compound	symmetry	theory	result
U-Mn-Al compound UMn2Al10	Cmcm, #63	DFT (r2SCAN)	U 6d electron count per atom (filled states) 3.0; U 6d-band center vs. E_F (occupied states) -2.96 eV; U 5f electron count per atom (filled states) 3.0; U 5f-band center vs. E_F (occupied states) -0.59 eV; Mn 3d electron count per atom (filled states) 6.0; Mn 3d-band center vs. E_F (occupied states) -2.15 eV
Pd-In-Al compound Pd4In3Al	P4/mmm, #123	DFT (r2SCAN)	Al 3p electron count per atom (filled states) 2.1; Al 3p-band center vs. E_F (occupied states) -4.11 eV